DFT results

compound, case, functional, remark, result
interstitially incorporated Sn in amorphous Ta₄N₅, "relaxed from the largest voids, mean over sites", RPBE on r2SCAN geometries, the same calculation in r2SCAN missed its lab check; a learned potential made the glass; other atoms move most in some hops; the glass settled further at some sites; single hops understate the barrier to diffusion, barrier of the easiest single hop 1.89 eV; solution energy at the easiest hop's saddle (against bulk Sn) 3.98 eV
interstitially incorporated Li in amorphous Ru₅₀Ta₅₀, "relaxed from the largest voids, mean over sites", r2SCAN, this method missed its lab check; a learned potential made the glass; some hops end in hardly any well; single hops understate the barrier to diffusion, barrier of the easiest single hop 0.88 eV
interstitially incorporated V in amorphous Ta₃₆Si₁₄N₅₀, "relaxed from the largest voids, mean over sites", RPBE on r2SCAN geometries, the same calculation in r2SCAN missed its lab check; a learned potential made the glass; the glass settled further at some sites; other atoms move most in some hops; single hops understate the barrier to diffusion, barrier of the easiest single hop 1.11 eV; solution energy at the easiest hop's saddle (against bulk V) 0.80 eV
an extra Rh atom in amorphous TaC, "relaxed from the largest voids, mean over sites", RPBE on r2SCAN geometries, the same calculation in r2SCAN missed its lab check; a learned potential made the glass; the glass settled further at some sites; other atoms move most in some hops; single hops understate the barrier to diffusion, barrier of the easiest single hop 1.76 eV; solution energy at the easiest hop's saddle (against bulk Rh) 0.85 eV
interstitially incorporated Na in amorphous Ru₅₀Ta₅₀, "relaxed from the largest voids, mean over sites", PBEsol on r2SCAN geometries, the same calculation in r2SCAN missed its lab check; a learned potential made the glass; single hops understate the barrier to diffusion, barrier of the easiest single hop 1.66 eV
interstitially incorporated Ag in amorphous Ta₄₀W₃₅Si₂₅, "relaxed from the largest voids, mean over sites", r2SCAN, this method missed its lab check; a learned potential made the glass; other atoms move most in some hops; the glass settled further at some sites; single hops understate the barrier to diffusion, barrier of the easiest single hop 1.36 eV; solution energy at the easiest hop's saddle (against bulk Ag) 3.32 eV
interstitially incorporated Mo in amorphous W₂C, "relaxed from the largest voids, mean over sites", PBEsol on r2SCAN geometries, the same calculation in r2SCAN missed its lab check; a learned potential made the glass; single hops understate the barrier to diffusion, barrier of the easiest single hop 2.59 eV; solution energy at the easiest hop's saddle (against bulk Mo) 3.23 eV
interstitially incorporated W in amorphous Ru₇₀Ta₃₀, "relaxed from the largest voids, mean over sites", PBEsol on r2SCAN geometries, the same calculation in r2SCAN missed its lab check; a learned potential made the glass; some hops end in hardly any well; single hops understate the barrier to diffusion, barrier of the easiest single hop 2.01 eV